{"formula": "bare Mo(110) vs. amorphous Si₃N₄, NH₂ and NH densities 4.3 and 4.3 nm⁻²", "case": "initial uptake of MoCl5 after the inhibitor N,N-dimethylaniline (100 Pa; a full layer wherever it stays), precursor at 10 Pa", "xc": "transition-state theory on rev-vdW-DF2//r2SCAN+rVV10 (no better than guessing on published processes)", "remark": "this method missed its lab check on sticking probabilities; first steps on ideal surfaces, not a film's selectivity; one patch of a glass that a learned potential made; the limits are for a further step that takes 1 s or no time; the slab has a lower form; this approach missed its lab check on selectivity; uptake on Mo(110) may be too high; uptake on Si3N4 may be too high", "lower limit of log10 of the uptake rate on Mo(110) over that on Si3N4 (400 °C)": -1.2, "lower limit of log10 of the uptake rate on Mo(110) over that on Si3N4 (550 °C)": -4.4, "upper limit of log10 of the uptake rate on Mo(110) over that on Si3N4 (400 °C)": 0.5, "upper limit of log10 of the uptake rate on Mo(110) over that on Si3N4 (550 °C)": 1.4}